formula; space group; functional; remark; mixing energy relative to BaSrTe2 and BaCaTe2 in the R-3m structure [meV per atom]
Ba4Sr3CaTe8; R-3m; TM; doubtful: it includes the strain energy of another functional's geometry; 3.742